Computed values

a-InGaZnO4 functionalized with OH at 6.9 groups/nm², O atom (in C3H8AlO2; bonded to C and Al, and to Ga of the surface) of the adsorbed product of the step O-AlMe(OiPr)* + H2O → O-Al(OH)(OiPr)* + CH4 (earlier: AlMe2(OiPr) monomer binds at O-H and loses Me as CH4), surface concentration Γ = 0.86 nm⁻²; r²SCAN on r²SCAN+rVV10 geometries (remark: one small patch, and a learned potential made the glass; the surface is metastable, as it has a lower form; the product may have lower forms); ground-state Bader charge of O -1.32 e; QTAIM charge of O in the presence of the core hole, including the hole's charge -0.78 e; increase in the adsorbate's Bader electron population with the core hole (an overestimate of the charge transfer) 0.21
70.5° [110] asymmetric tilt grain boundary (0 0 1)/(-2 2 1) in fcc Cu; RPBE (remark: not checked against measurements; a lower structure may exist; sensitive to the k-points); γGB 0.53 J m-2
pseudomorphic Os film on the bare MgO(100) surface, 1-monolayer film; r²SCAN+rVV10; work function (WF) 4.75 eV; d_min(first layer–O_sub) 2.08 Å; QTAIM (Bader) charge per atom of the first layer -0.20 e; absolute value of the Hirshfeld-projected spin moment per atom, top layer 1.28 μ_B; εd − EF (top layer) -1.25 eV
clean monoclinic ZrO2(-111) slab, C atom (in CHO2; bonded to H and 2 O) of reacted HCOOH (split into CHO2 (on Zr) and H (on O)), surface concentration Γ = 0.75 nm⁻²; HSE06 ΔSCF on r²SCAN+rVV10 geometries (remark: its lab check passed, but had no case like this; other products may be lower; less sure, as electrons probably drifted into a level that the hole pulls down); C 1s core ionization energy (relative to the vacuum level of the surface with no adsorbate, calibrated using one experimental peak) 294.27 eV
diffusion of the Si self-interstitial along the coincidence interface of tetragonal WSi2(110) with Si-terminated 3C-SiC(111), 4:9 heterointerface supercell, azimuthal angle 0.2°, misfit strain of -1.7% and -2.5% accommodated in SiC; RPBE (remark: the same calculation in r2SCAN missed its lab check; an idealized interface); segregation energy referenced to the identical defect in bulk WSi2 (negative values favor segregation) -3.75 eV
Mo (Im-3m), Li on Mo's site; DFT-r2SCAN; Bader charge on Li 0.83 e; Li magnetic moment 0.0 μ_B; defect relaxation volume -3.0 Å³; shortest Li-Mo interatomic distance 2.75 Å
an isolated pair of neutral Al and Zr atoms, lowest electronic state found, relative to the separate atoms; scalar-relativistic LDA (remark: not checked against measurements); interatomic potential energy U(r) at r = 0.5 Å 1045.4 eV; interatomic potential energy U(r) at r = 0.6 Å 582.0 eV; interatomic potential energy U(r) at r = 0.7 Å 349.6 eV; interatomic potential energy U(r) at r = 0.8 Å 226.0 eV; interatomic potential energy U(r) at r = 0.9 Å 152.7 eV; interatomic potential energy U(r) at r = 1 Å 103.2 eV
dissociation of gaseous Si2F6 into two SiF3 fragments, parent molecule: hexafluorodisilane; r²SCAN-D4//ωB97X-D3(BJ) (remark: not checked against measurements); bond dissociation energy at 0 K 3.40 eV
Sb atom dissolved interstitially in amorphous Al2O3, total charge +3, EF halfway between the band edges, sample mean over cells with the metal at each cell's lowest-energy site; PBEsol on r²SCAN geometries (remark: not checked against measurements; a learned potential made the glass); dissolution energy relative to bulk Sb 3.12 eV; solution energy with a gas-phase Sb atom as reference 0.02 eV
gallium nitride, boron–arsenic defect pair (B_Ga–As_N), in the q = 0 charge state; DFT-r2SCAN (remark: such values missed their lab check, which had only other elements); Ga 2p binding-energy shift from the defect-free crystal in the initial-state approximation (average of 2 atoms 2.8 Å from the defect center) 0.04 eV; initial-state Ga 2p core-level shift ΔEB with respect to the perfect crystal for the atom at 2.9 Å from the defect centre 0.03 eV; initial-state Ga 2p core-level shift ΔEB with respect to the perfect crystal for the atom at 3.0 Å from the defect centre 0.26 eV; Ga 2p binding-energy shift from the defect-free crystal in the initial-state approximation (average of 4 atoms 3.2 Å from the defect center) 0.16 eV; Ga 2p binding-energy shift from the defect-free crystal in the initial-state approximation (average of 2 atoms 3.6 Å from the defect center) 0.03 eV; Ga 2p binding-energy shift from the defect-free crystal in the initial-state approximation (average of 2 atoms 3.8 Å from the defect center) -0.01 eV
(0001) face of bare cobalt, ordered monolayer of the alcohol C4H10O (R-OH → RO* + ½ H2, R = butyl); optB88-vdW on rev-vdW-DF2 geometries (remark: this kind of calculation missed its lab check); grafting density giving the lowest per-molecule energy (of 3.81, 4.76 and 5.44) 3.81 molecules/nm²
GaAs (F-43m), recoiling As atom, bonded to 4 Ga, 144-atom cell at 0 K, kicked about 3° off [100], 52° from pointing at a bonded neighbour, on a line that passes 1.9 Å from the Ga atom 4.3 Å ahead, one trajectory after a recoil of 13.1 eV; RPBE on r²SCAN geometries (remark: not checked against measurements); trajectory maximum of E_pot − E_pot(perfect crystal) 10.24 eV
gas-phase reaction SiCl(CH3)3 → SiCl(CH3)2 + CH3; PBE0-D3(BJ) (remark: not checked against measurements); ΔHr(T = 298 K) 375.2 kJ mol⁻¹; reaction entropy ΔS at T = 298 K and p = 1 bar 173 J/(mol K)
a free-standing (001) film of 5 cation layers cut from tetragonal (P42/nmc) Hf0.5Zr0.5O2, indexed on a 3.6 × 3.6 × 5.2 Å cell, Hf and Zr in alternate planes, bare; r²SCAN+rVV10 (remark: not checked against measurements; the k-mesh can miss a band edge); electron affinity (EA) based on the bulk conduction band edge, averaged over the top and bottom surfaces 3.38 eV
titanium-doped o-Hf0.5Zr0.5O2 (Pbcn), dopant content 6.25% of cation sites, εxx = εyy = -3% referred to the polar phase's (001) plane, this phase's own lowest-energy orientation, one SQS realization, Hf15Zr15Ti2O64; DFT-r2SCAN (remark: not checked against measurements); minimum pseudocubic lattice parameter 4.880 Å; median of the three pseudocubic lattice parameters 5.107 Å; length of the longest pseudocubic cell edge 5.787 Å
(0001) surface of ruthenium with every fcc hollow occupied by one hydrogen atom, surface Ru atom (bonded to 2 H and 9 Ru; level with the adsorbate-free surface's top heavy atom; one of 3 alike) beside reacted Ta(NMe2)5 (turned into C10H31N5Ta (with H from the slab, with no bond to the surface)), surface concentration Γ = 0.99 nm⁻²; RPBE ΔSCF on r²SCAN+rVV10 geometries (remark: its lab check passed, but had no case like this; other products may be lower); Ru 3d5/2 core-level binding energy relative to EF (calibrated against one experimental peak) 279.73 eV; Ru 3d5/2 core-level shift with respect to the substrate line -0.27 eV
wurtzite-type GaN with scandium substituted on 25% of the cation sites, (0001) film with εxx = εyy = +1% in the film plane, one Ga36Sc12N48 SQS supercell, all dipoles reversed together via the layered hexagonal structure; r²SCAN+rVV10 (remark: not checked against measurements); ΔEsw (switching barrier) 331.1 meV per formula unit; end-point energy difference of the switching path (final minus initial) at fixed dopant arrangement 2.4 meV per formula unit
F–H bond breaking in HF* to yield F* and H* on Si-terminated PtSi(011) (crystal axes b < a < c); harmonic transition-state theory on optB88-vdW//rev-vdW-DF2 (remark: the same calculation in rev-vdW-DF2 missed its lab check on barriers); log10 of the forward rate constant in s⁻¹ at 200 °C 8.6; log10 of the forward rate constant in s⁻¹ at 300 °C 9.0; log10 of the forward rate constant in s⁻¹ at 400 °C 9.3; log10 of the backward rate constant in site⁻¹ s⁻¹ at 300 °C and unit coverages -9.2; log10 of the reaction probability per incident gas molecule at 300 °C -2.7
the 180° domain wall on (10-10) in wurtzite BeO, the zigzag inversion boundary IDB*, at -4% biaxial strain across the polar axis; HSE06 on r²SCAN+rVV10 geometries (remark: not checked against measurements; small changes of the gap are unreliable); theoretical band gap (of a single domain, on the supercell's k-mesh) 10.14 eV; theoretical band gap (with the walls, on the supercell's k-mesh) 10.18 eV; valence band maximum referenced to the monodomain VBM -0.04 eV; CBO relative to a single domain 0.00 eV
β-Si3N4 (P63/m), C on N's site next to C on Si's site, charge +1, C1 symmetry, local vibrational mode: the 2nd highest of 4, in a phonon gap; RPBE at r²SCAN's lattice (remark: its lab check passed, but had no case like this; the structure may be metastable in r2SCAN); harmonic vibrational frequency (84-site supercell, single k-point) 808 cm⁻¹
an isolated pair of neutral Pd and Te atoms, lowest electronic state found, relative to the separate atoms; scalar-relativistic CCSD(T) (remark: not checked against measurements); interatomic potential energy U(r) at r = 1.6 Å 15.93 eV; interatomic potential energy U(r) at r = 1.8 Å 4.271 eV; interatomic potential energy U(r) at r = 2 Å -0.425 eV; interatomic potential energy U(r) at r = 2.2 Å -2.057 eV
amorphous HfO2 with 6.7 OH per 100 Å² of surface, dichlorobis(cyclopentadienyl)hafnium adsorbed on a full inhibitor layer of acetic acid (bound by AcOH + OH* → C2H3O2* + H2O; 6.7 per nm²), 1.19 nm² supercell; transition-state theory on r²SCAN+rVV10 (remark: not checked against measurements; one patch of a glass that a learned potential made; with estimated vibrations); Arrhenius E_des for intact molecular desorption at 250 °C 0.81 eV; log10 A (s⁻¹), molecular desorption, 250 °C 17.6; decadic logarithm of the molecular desorption rate constant in s⁻¹ at 150 °C 8.0; decadic logarithm of the molecular desorption rate constant in s⁻¹ at 250 °C 9.9; decadic logarithm of the molecular desorption rate constant in s⁻¹ at 350 °C 11.1
O vacancy with 2 added H atoms near the amorphous HfO2/amorphous InGaZn4O7 interface, 0.2 Å into the a-HfO2 from interface 1; HISS (remark: one site in one model; a metastable level in HSE06; the same calculation in HSE06 missed its lab check); Et − Ev (+1/0), a-InGaZn4O7 1.73 eV
α-alumina (#167), interstitial rhodium (Rh_i), total magnetic moment 2 μB for q = +1 and 1 μB for q = 0; DFT-r2SCAN (remark: such values missed their lab check); Franck–Condon shift dFC in charge state +1, from the geometry of charge state 0 2.24 eV; Huang–Rhys factor for lattice relaxation after the charge-state change 0 → +1, evaluated in charge state +1 80; effective phonon energy ħΩ in charge state +1, along the +1/0 configuration coordinate 24 meV; Franck–Condon shift dFC in charge state 0, from the geometry of charge state +1 1.97 eV; Huang–Rhys factor for lattice relaxation after the charge-state change +1 → 0, evaluated in charge state 0 62; effective phonon energy ħΩ in charge state 0, along the +1/0 configuration coordinate 27 meV
4H-SiC (P63mc), Pd on Si's site, on the hexagonal site of Si, net spin 2 μB at charge 0 and 3 μB at charge -1; DFT-r2SCAN (remark: such energies were too low in their lab check); photon energy of vertical emission on electron capture at charge 0, if radiative 1.12 eV; vertical photoionization energy for electron emission from charge state -1 1.63 eV; vertical emission energy for radiative capture of a hole by the defect in charge state -1 0.98 eV; vertical photoionisation energy for hole release from charge state 0 1.48 eV
reaction Al(N(CH3)2)2(iPr-amd)* → Al(N(CH3)2)(iPr-amd)* + N(CH3)2* on Al/Co-terminated CoAl(110), iPr-amd: N,N'-diisopropylacetamidinate; harmonic transition-state theory on optB88-vdW//rev-vdW-DF2 (remark: the same calculation in rev-vdW-DF2 missed its lab check on barriers); log10 of the forward rate constant in s⁻¹ at 200 °C 7.5; log10 of the forward rate constant in s⁻¹ at 300 °C 8.5; log10 of the forward rate constant in s⁻¹ at 400 °C 9.2; log10 of the backward rate constant in site⁻¹ s⁻¹ at 300 °C and unit coverages 1.0; log10 of the reaction probability per incident gas molecule at 300 °C 0.0
decomposition of chemisorbed or physisorbed CH2OH to surface-bound CHOH and H on N/Ti-terminated TiN(100); rev-vdW-DF2; r(C···H) of the scissile bond in the transition structure 1.78 Å; magnitude of the TS imaginary frequency with the slab atoms held fixed 583 cm⁻¹; Bader charge on the adsorbate in the transition state (net) -0.15 e; E_ZPE(TS) − E_ZPE(IS) -0.11 eV
gaseous ZrCl(OEt)⁺, doublet, cation of: chloro(ethoxo)zirconium; ωB97X-D3(BJ); Zr–Cl distance 2.275 Å; Zr–O distance 1.821 Å; Cl-Zr-O bond angle 110 °
wurtzite-phase Al0.67Sc0.33N(0001) layer between two rhodium (110) contacts held at the same potential, 8 cation planes thick, ordered alloy with zigzag chains of the rarer cation, fcc Rh strained to fit the film, abrupt single-domain model, at the interface that the polarization points toward; r²SCAN+rVV10 (remark: not checked against measurements; the electrode is strained by up to 5.0%); interfacial Sc–Rh contact density (Sc in the film, Rh in the electrode) 14.5 per nm²; minimum distance between Sc in the film and Rh in the electrode 2.52 Å; ⟨d⟩ of Sc(film)–Rh(electrode) contacts 3.00 Å
cyclo[CH2CH2CH2CH2CH2CH2CH2CH]* + * → cyclo[CH2CH2CH2CH2CH2CH2CHCH]* + H* on IrAl(110) (Al/Ir-terminated); r²SCAN+rVV10//rev-vdW-DF2 (remark: not checked against measurements); ΔEr (each adsorbed species calculated separately) -0.90 eV
reaction between adsorbed H2O and adsorbed Cl giving adsorbed HCl and adsorbed OH on Si-terminated C49-TiSi2(021) (indexed with a < c < b); harmonic transition-state theory on optB88-vdW//rev-vdW-DF2 (remark: the same calculation in rev-vdW-DF2 missed its lab check on barriers); log10 of the forward rate constant in site⁻¹ s⁻¹ at 200 °C and unit coverages 5.7; log10 of the forward rate constant in site⁻¹ s⁻¹ at 300 °C and unit coverages 6.8; log10 of the forward rate constant in site⁻¹ s⁻¹ at 400 °C and unit coverages 7.5; log10 of the backward rate constant in site⁻¹ s⁻¹ at 300 °C and unit coverages 7.8
(111)-oriented silicon in which every top surface atom carries one H atom, etch step (*Si)3Si• + CF3I(g) → (*Si)3SiI + CF3(g) (the dangling bond taking I from CF3I), 1.15 nm² surface cell; transition-state theory on rev-vdW-DF2//r²SCAN+rVV10 (remark: r2SCAN+rVV10 missed its lab check on barriers; a barrierless path may exist; semilocal DFT tends to lower or remove radicals' barriers); log₁₀ of the barrier-crossing rate (s⁻¹ per free site) from the gas phase at 25 °C and 1 Torr 3.2; log₁₀ of the barrier-crossing rate (s⁻¹ per free site) from the gas phase at 250 °C and 1 Torr 2.6; log₁₀ of the barrier-crossing rate (s⁻¹ per free site) from the gas phase at 600 °C and 1 Torr 2.4; base-10 logarithm of the first-order rate constant in s⁻¹ for reaction of the adsorbed reactant at 25 °C 9.5; base-10 logarithm of the first-order rate constant in s⁻¹ for reaction of the adsorbed reactant at 250 °C 10.9; base-10 logarithm of the first-order rate constant in s⁻¹ for reaction of the adsorbed reactant at 600 °C 11.6